Calculated properties

At the TASK on r2SCAN geometries level, ZnTe (F-43m) with Ga on 6.25% of the Zn sites (1.1×10²¹ cm⁻³) (periodic array of neutral dopants, at the undoped r2SCAN+rVV10 lattice, no spin-orbit coupling) (remark: not checked against measurements; one dopant per cell can't show mixed charge states) shows a number of free carriers per dopant in the host's bands of 0.00.

At the r²SCAN level, an ordered alloy with Mg on 1 of 8 In sites in InP [F-43m] (neutral In7MgP8 cell of symmetry F-43m, in tension along [111], other stresses relaxed) shows a true tensile stress (at 1% tensile strain) of 0.84 GPa, a true tensile stress (at 2.5% tensile strain) of 2.14 GPa, a true tensile stress (at 5% tensile strain) of 4.41 GPa, a true tensile stress (at 7.5% tensile strain) of 6.73 GPa, a true tensile stress (at 10% tensile strain) of 8.92 GPa and a true tensile stress (at 12.5% tensile strain) of 10.8 GPa.

At the r2SCAN with semicore states level, an In atom (bonded to 6 O at 2.15 to 2.36 Å) in non-crystalline In–Ga–Zn oxide with [In]:[Ga]:[Zn] = 3:2:1 (non-defective cell, melt-quench realization 8) (remark: such values missed their lab check, which had only other elements; a learned potential made the glass) shows a quadrupole coupling C_Q of ¹¹⁵In of -261 MHz.

According to r²SCAN, an O atom (bonded to 2 Ga and 1 Zn; 2.69 Å from the defect) at interstitial H (charge +1; as a hydroxyl; nearest metals Zn at 2.5 Å, In at 2.7 Å, In at 2.8 Å, In at 2.8 Å and In at 3.4 Å) in amorphous In-Ga-Zn oxide (In:Ga:Zn = 10:1:1) (remark: not checked against measurements; a learned potential made the glass; without the cell's charged background, about 0.2 eV higher per unit of positive charge; with the core hole its sign may differ) has an initial-state O 1s binding-energy shift (relative to its element's mean in the defect-free film) of 0.20 eV and an initial-state O 1s binding-energy shift (relative to the same atom without the defect) of -0.09 eV.

At the PBEsol level, Mo on Ta's site at the 1/2⟨111⟩ edge dislocation in elemental tantalum (Ta) [Im-3m] (b = 1/2⟨111⟩, line direction ⟨112⟩, slip plane (110), defect spacing of 8.0 Å along the line) shows a distance from Mo to its nearest atom (at the core) of 2.65 Å, a Löwdin charge of Mo (at the core) of 0.09 e, a distance of its best site from the core's centre of 3.1 Å and an excess Voronoi volume of its best site in the clean core of -3.8 %.

According to PW6B95-D3(BJ)//ωB97X-D3(BJ), the homogeneous gas reaction in which BH2Br and AlH3 swap ligands to yield BH3 and AlH2Br (remark: not checked against measurements) has a reaction enthalpy at 298 K of -70.9 kJ/mol.

At the r2SCAN on HSE06 geometries level, the Ge–N complex (Ge_{Y}–N_{O}) in C-type yttrium sesquioxide (charge +3, spin 1/2, on the Y site with 6 O at a mean 2.28 Å, about C1 symmetry, nucleus: N with 1 O at 1.35 Å, 1 Ge at 1.90 Å and 1 Y at 3.13 Å, part of the defect and with the most spin) (remark: in a test radical the isotropic part was over 25% off the all-electron value) shows an isotropic ¹⁴N hyperfine coupling a of 52.7 MHz and an axial ¹⁴N hyperfine coupling b (A∥ = a + 2b) of 37.3 MHz.

At the harmonic transition-state theory on optB88-vdW//rev-vdW-DF2 level, HCHO* → CH2* + O* on Ru(0001) with 1.3 hfac ligands per nm² preadsorbed (1.59 nm² cell, hfac: hexafluoroacetylacetonate) (remark: the same calculation in rev-vdW-DF2 missed its lab check on clean surfaces' barriers; any barrier to entering the layer is left out) shows a log10 of the reaction probability per collision from the gas (300 °C, if the layer doesn't block it) of -0.2.

According to HSE06 on r2SCAN geometries, a Zn atom (bonded to 4 O; 3.42 Å from the defect) at interstitial H (charge -1; as a hydroxyl; nearest metals Zn at 2.4 Å, Zn at 2.7 Å, Zn at 2.7 Å, In at 2.8 Å and In at 2.9 Å) in amorphous ternary oxide containing indium and zinc in a mole ratio of 1 to 3 (remark: such values missed their lab check; a learned potential made the glass; it may ionize in a larger cell; metals trap two of the electrons, and in HSE06 such forms are almost never as stable as charge +1; includes a lasting rearrangement of the glass) has a quadrupole coupling C_Q of ⁶⁷Zn of -19.7 MHz.

According to r2SCAN with semicore states, an In atom (bonded to 6 O at 2.09 to 2.49 Å) in amorphous ternary oxide containing indium and zinc in a mole ratio of 5 to 1 (non-defective cell, melt-quench realization 5) (remark: such values missed their lab check, which had only other elements; a learned potential made the glass) has a quadrupole coupling C_Q of ¹¹⁵In of -197 MHz.

At the ωB97X-D3(BJ) level, the gas-phase reaction VOCl3 + (CH3)2NNH2 → VO(CH3N(CH3)NH)Cl2 + HCl shows an activation entropy at 298 K and 1 bar (from separated reactants, singlet path) of -193.3 J/(mol K) and a zero-point contribution to the activation enthalpy (from separated reactants, singlet path) of -1.8 kJ/mol.

According to r²SCAN, a Zn atom (bonded to 4 O; 3.87 Å from the defect) at interstitial H (charge +1; as a hydroxyl; nearest metals Zn at 2.5 Å, Zn at 2.5 Å, In at 2.6 Å, Zn at 2.9 Å and Zn at 2.9 Å) in amorphous In-Zn oxide (In:Zn = 1:1) (remark: not checked against measurements; a learned potential made the glass; without the cell's charged background, about 0.2 eV higher per unit of positive charge; with the core hole its sign may differ) has an initial-state Zn 1s binding-energy shift (relative to its element's mean in the defect-free film) of 0.19 eV and an initial-state Zn 1s binding-energy shift (relative to the same atom without the defect) of 0.01 eV.

According to r2SCAN ΔSCF on r2SCAN+rVV10 geometries, a Si atom (in CH5O3Si; bonded to H, O and C, and to O of the surface) of the adsorbed product of the step O-SiH2Me* + O3 → O-SiHMe(OOOH)* (earlier: SiH3Me binds at O-H and loses H as H2) on SiO2(101) (α-cristobalite, single SiOH: 4.9 nm⁻²) (adsorbate coverage of 0.61 per nm²) (remark: its lab check passed, but had no case like this; the product may have lower forms) has a core-level Si 2p3/2 binding energy (from the vacuum level of the adsorbate-free surface, calibrated to one measured line) of 107.45 eV, a core-level Si 2p3/2 binding-energy shift (relative to the substrate's own line) of -1.19 eV, an initial-state part of the Si 2p3/2 shift (relative to the substrate's own line) of -1.12 eV and a final-state (screening) part of the Si 2p3/2 shift (relative to the substrate's own line) of -0.07 eV.

According to PBE0-D3(BJ)//ωB97X-D3(BJ), the homogeneous gas reaction in which SiBr4 and AlI3 swap ligands to yield SiBr3I and AlBrI2 (remark: not checked against measurements) has a reaction enthalpy at 298 K of 1.7 kJ/mol.

At the PBEsol level, wurtzite AlN doped with Y (16.7% of all cation sites), with the dopants restricted to alternating c-planes (mechanically free, Al40Y8N48 cell, lowest of the unconstrained pathways found for reversing the polarization of 48 formula units) (remark: not checked against measurements) shows a switching barrier of 70.5 meV per formula unit.

According to harmonic transition-state theory on rev-vdW-DF2, the reaction Al(C2H5)2* + CuI* → Al(C2H5)2I* + Cu* on Al/Cu-terminated θ-CuAl2(101) (remark: this method missed its lab check on barriers) has a log10 of the forward rate constant in s⁻¹ (200 °C, per site at unit coverages) of 10.7, a log10 of the forward rate constant in s⁻¹ (300 °C, per site at unit coverages) of 10.9 and a log10 of the forward rate constant in s⁻¹ (400 °C, per site at unit coverages) of 11.0.

At the r²SCAN level, the Lu–Si complex (Lu_{Hf}–Si_{Hf}) in monoclinic hafnium(IV) oxide [P2_1/c] (energetically preferred configuration in each charge state) (remark: not checked against measurements) shows a lowest principal value of the elastic dipole (positive if it expands the crystal) (charge -1, Fermi level at the valence band top) of -9.5 eV, a middle principal value of the elastic dipole (positive if it expands the crystal) (charge -1, Fermi level at the valence band top) of 9.4 eV and a highest principal value of the elastic dipole (positive if it expands the crystal) (charge -1, Fermi level at the valence band top) of 13.9 eV.

At the r2SCAN on HSE06 geometries level, the N–W complex (N_{O}–W_{Hf}) in ordered Hf0.5Zr0.5O2 [Pc] (polar orthorhombic phase, Hf and Zr in alternate (001) planes, charge -1, spin 1, on the O site with 2 Hf and 2 Zr at a mean 2.19 Å, about C1 symmetry, nucleus: Zr with 6 O at 2.07 to 2.27 Å and 1 N at 2.09 Å, 3.4 Å from the atom with the most spin) (remark: not checked against measurements) shows a quadrupole coupling eQVzz/h of ⁹¹Zr of 28.2 MHz.

At the PBEsol level, C GB diffusion in bcc W (along the Σ3(111)[1-10] STGB) (remark: the same calculation in r2SCAN missed its lab check) shows a segregation energy from its most stable site in bulk W (negative if bound) of -3.12 eV.

According to PBEsol ΔSCF on HSE06 geometries, an O atom (bonded to 3 Hf at 2.03 to 2.16 Å; 2.5 Å from the defect's centre; 3.4 Å into the amorphous HfO2 from the SiO2/HfO2 interface nearest the channel's upper face) at an O vacancy (charge 0; 2.7 Å into the amorphous HfO2 from the SiO2/HfO2 interface nearest the channel's upper face) in a stack of HfO2/SiO2 bilayer on (001) silicon (remark: atoms' shifts narrowly missed their lab check; one small model of the interface; without the defect, a final state kept from drawing electrons into an empty level; a final state kept from drawing electrons into an empty level) has a core-level O 1s binding-energy shift (relative to the same atom without the defect) of 0.03 eV, an initial-state part of the O 1s shift (relative to the same atom without the defect) of 0.11 eV and a final-state (screening) part of the O 1s shift (relative to the same atom without the defect) of -0.08 eV.

According to PBE0-D3(BJ)//ωB97X-D3(BJ), the gas-phase dissociation MoCl(NCMe)2 → MoCl(NCMe) + MeCN (NCMe: acetonitrile) (remark: not checked against measurements; a ground state's spin is unsure) has a bond dissociation energy at 0 K of 1.98 eV.

At the r2SCAN+rVV10 level, the etch step (*NH)(*O)SiF2 + HF(g) + NH3(g) → (*NH)SiF3 + *OH + NH3(g) (HF breaking the Si-O back bond, with NH3 as the proton's relay; once the site has reacted with 1 HF) on amorphous Si2N2O with NH2, OH and NH surface densities of 1.7, 3.4 and 3.4 nm⁻², respectively (reacting Si with initial Si–F 1.58, 1.60 Å, Si–O 1.62 Å and Si–N 1.68 Å, 1.62 Å bond cleaved, 1.18 nm² supercell) (remark: not checked against measurements; its edge-sharing tetrahedra may be unusually reactive; one patch of a glass that a learned potential made; one site of one small amorphous model; the surface is metastable, as it has a lower form) shows a reaction energy (from the separated reactants to the separated products) of -0.47 eV and a reaction energy (from the separated reactants to the adsorbed products, before desorption) of -0.77 eV.

At the LAK on r2SCAN geometries level, an O atom (bonded to 1 In and 2 Ga; 2.82 Å from the defect) at an O vacancy (charge +2; the missing O was bonded to 2 Ga and 1 Zn; nearest metals Ga at 2.0 Å, Ga at 2.3 Å, Ga at 2.6 Å, Zn at 2.7 Å and In at 3.4 Å) in non-crystalline In–Ga–Zn oxide with [In]:[Ga]:[Zn] = 1:4:1 (remark: such values missed their lab check; a learned potential made the glass; includes a lasting rearrangement of the glass) shows a quadrupole coupling C_Q of ¹⁷O of 5.67 MHz.

According to r²SCAN, bcc Mo Σ5 (310)[001] symmetrical tilt grain boundary with Y impurity (lowest-energy site, one solute atom per 0.78 nm²) has a shortest Y-Mo distance from the solute of 2.74 Å, a Bader charge of the Y solute of 1.31 e and a Voronoi volume of the Y solute of 19.3 Å³.

At the LAK on r2SCAN geometries level, an O atom (bonded to 1 Ga and 3 Zn at 1.87 to 2.06 Å) in non-crystalline In–Ga–Zn oxide with [In]:[Ga]:[Zn] = 1:2:1 (non-defective cell, melt-quench realization 7) (remark: such values missed their lab check; a learned potential made the glass) shows a quadrupole coupling C_Q of ¹⁷O of -2.67 MHz.

According to optB88-vdW//rev-vdW-DF2, the reaction Zr(CH3)2Cp2* → Zr(CH3)2(Cp)* + (Cp)* on Si-terminated ZrSi2(021) (axes c < a < b) (remark: the same calculation in rev-vdW-DF2 missed its lab check; the path may rise further; only an estimate, as no saddle converged) has an activation barrier from the adsorbed reactant of 2.23 eV and an energy of the transition state relative to the gas-phase reactant of 0.96 eV.

At the rev-vdW-DF2 level, Ni(EtCp) adsorbed on Ni/Si-terminated NiSi(111) precovered with 1.3 (EtCp) per nm² (in-plane cell area 1.54 nm²) shows a net Bader charge on the adsorbate of -0.34 e, a work function change on adsorption of -0.12 eV and a highest harmonic wavenumber of the adsorbate of 3178 cm-1.

According to rev-vdW-DF2 with spin-orbit coupling, a 5-layer stack of InSe in AbbA BccB CaaC BccB AbbA stacking (stacking written from the bottom layer up, anion sites capitalized) (remark: not checked against measurements) has a conduction band minimum relative to the vacuum above (at Γ) of -5.058 eV, a share of the conduction band minimum on layer 1 from the bottom of 17 %, a share of the conduction band minimum on layer 2 from the bottom of 21 %, a share of the conduction band minimum on layer 3 from the bottom of 24 %, a share of the conduction band minimum on layer 4 from the bottom of 21 % and a share of the conduction band minimum on layer 5 from the bottom of 17 %.

According to PBEsol, the C–vacancy complex (C_{i}–Vac_{Cu}) in copper (Cu) [Fm-3m] (remark: not checked against measurements) has a formation energy relative to that of C's most stable site of 1.11 eV.

At the PBEsol on HSE06 geometries level, the Li–Sn complex (Li_{Zn}–Sn_{Ga}) in indium gallium zinc oxide (InGaZnO4) [P2/m] (Ga and Zn ordered in rows, charge +1, spin 1/2, about C1 symmetry, nucleus: Ga with 5 O at 1.85 to 2.12 Å, 1.97 Å from the atom with the most spin) shows a quadrupole coupling eQVzz/h of ⁶⁹Ga of 15.2 MHz and a net spin on the atom (in its Voronoi cell) of -0.006 electrons.

At the r2SCAN+rVV10 level, a Pbcn-phase HfO2 supercell with substitutional doping of 3.12 Al per 100 cations and 1.56 H per 100 anions (fully relaxed Hf31AlO63H supercell, one special quasi-random structure) (remark: not checked against measurements) shows an energy relative to the polar Pca21 phase of 61.4 meV per formula unit.

At the r2SCAN+rVV10 level, a neutral P atom on N's site in H-precovered GaN(0001) (H adatoms at 0.75 per surface atom, 1.05 nm² cell) (remark: includes a rearrangement of the surface) shows a mean length of the P atom's bonds to the host (in the fourth atomic layer) of 2.33 Å.